First-principles data

## pristine monoclinic HfO$_{2}$($\bar{1}$11), one impact of a neutral 25 eV He atom, 0 K slab, normal-incidence trajectory whose line lies 0.80 Å from O 1.2 Å under the top and 1.59 Å from Hf 1.2 Å under the top
r²SCAN molecular dynamics results
remark: the total energy wasn't well conserved; one trajectory, not a mean
highest recoil energy among the slab's oxygen atoms: 3.18 eV
highest recoil energy among the slab's hafnium atoms: 0.79 eV